crystal  space group  theory  formation energy [eV per atom]
CaGdBi  P63/mmc, hexagonal  DFT-PBE  -0.57
Ca3Ge4B12  P2/m, monoclinic  DFT-PBE  -0.32
SrHgO2  R-3m  r2SCAN+rVV10  -1.88
KScTe2  R-3m, rhombohedral  r2SCAN+rVV10  -1.49
beta-K2SO4-type rubidium tetrachlorocobaltate  -  r2SCAN+U+rVV10  -1.77
TiAuAl  F-43m, cubic  DFT (r2SCAN)  -0.51
CaCu5-type GdCo5  -  DFT (r2SCAN)  -0.06
HgSnPo  P4/nmm, tetragonal  r2SCAN+rVV10  -0.06
AgFeCl6  P-1, triclinic  r2SCAN+rVV10  -0.76
Ba8Mn13Pd3O40  P2/m, monoclinic  hybrid DFT (HSE06)  -1.84
Ba2ThHfO6  R-3, rhombohedral  DFT (r2SCAN)  -3.62
Sr2OI2  Ibam, orthorhombic  DFT (r2SCAN)  -2.40